Computed values

Calculations on orthorhombic ordered RuBr$_{1.5}$I$_{1.5}$ (space group Amm2, orthorhombic) (+0.8% (100) biaxial strain) with DFT (PBE) yield a density of states within about 0.2 eV of the Fermi energy of 0.782 states/eV per atom.
With WC, we obtain for fcc niobium (remark: doubtful) a density of states within about 0.2 eV of the Fermi energy of 1.538 states/eV per atom.
Calculations on tetragonal ScGa$_2$AlO$_6$ (space group P4/mmm, tetragonal) (at 3 GPa) with rSCAN yield a density of states within about 0.2 eV of the Fermi energy of 0.529 states/eV per atom.
Calculations on trigonal Al$_2$Cu (space group P$\bar{3}$m1, trigonal) (uniaxial strain ε = +0.5% along [1$\bar{1}$00]) with revPBE yield a density of states within about 0.2 eV of the Fermi energy of 0.249 states/eV per atom, an average v$_F$ of 10.37 10⁵ m/s, an E(ε) − E(0) of 0.135 meV atom⁻¹ and a uniaxial stress (tension positive) of 0.557 GPa.
Calculations on cubic scandium antimonide (space group Fm$\bar{3}$m, cubic) (keeping the ScAs lattice) with DFT (PBE) yield a density of states within about 0.2 eV of the Fermi energy of 0.179 states/eV per atom, an average v$_F$ of 7.927 10⁵ m/s, a ħω_p (directional average) of 3.684 eV and a direction-averaged ρλ of 28.38 10⁻¹⁶ Ω m².
With DFT (r2SCAN), we obtain for HfZrN2 (space group P-6m2) a density of states within about 0.2 eV of the Fermi energy of 0.248 states/eV per atom and an average v$_F$ of 4.818 10⁵ m/s.
Calculations on SnGeO2Se2 (space group Cmmm) (on the lattice of SnGeO2S2) with MS2 yield a density of states within about 0.2 eV of the Fermi energy of 0.169 states/eV per atom.
With DFT-LDA, we obtain for tetragonal SbBP$_2$ (space group P$\bar{4}$m2, tetragonal) a density of states within about 0.2 eV of the Fermi energy of 0.319 states/eV per atom.